First-principles data

crystal	symmetry	method	remark	formation energy from the elements [eV per atom]
Ca2Pd2Au3	C2/m, #12	DFT-LDA	doubtful: it includes the strain energy of another functional's geometry	-0.65
Ti4Pt2Si3Ge	Amm2	r2SCAN meta-GGA	-	-0.88